First-principles data

At the r2SCAN meta-GGA level, Pt3Cu2Au (space group Fddd) shows a colour CIELAB (L*) of 85, a colour CIELAB (a*) of 1, a colour CIELAB (b*) of 4 and a colour CIELAB (C*) of 4.
At the r2SCAN meta-GGA level, YPd2Al5 (space group Immm) shows a colour CIELAB (L*) of 81, a colour CIELAB (a*) of -2, a colour CIELAB (b*) of -4 and a colour CIELAB (C*) of 4.
According to r2SCAN meta-GGA, Sc4Sb3P (space group Cmmm) has a colour CIELAB (L*) of 69, a colour CIELAB (a*) of 3, a colour CIELAB (b*) of -6 and a colour CIELAB (C*) of 7.
According to r2SCAN meta-GGA, HfRh5Zn2 (space group I4/mmm) has a colour CIELAB (L*) of 84, a colour CIELAB (a*) of -3, a colour CIELAB (b*) of 4 and a colour CIELAB (C*) of 5.